monoclinic ordered Ga0.125Al0.875N in Cm, No. 8, W_Al center, ordered alloy, Wyckoff position 4b, coordinated by 4 N at an average distance of 1.89 Å; HSE06 hybrid DFT; distance from the W atom to its nearest neighbour, N (charge +3) 1.86 Å; displacement of the W atom from the lattice site (charge +3) 0.04 Å; distance from the W atom to its nearest neighbour, N (charge +2) 1.89 Å; displacement of the W atom from the lattice site (charge +2) 0.11 Å; distance from the W atom to its nearest neighbour, N (charge +1) 1.97 Å; displacement of the W atom from the lattice site (charge +1) 0.19 Å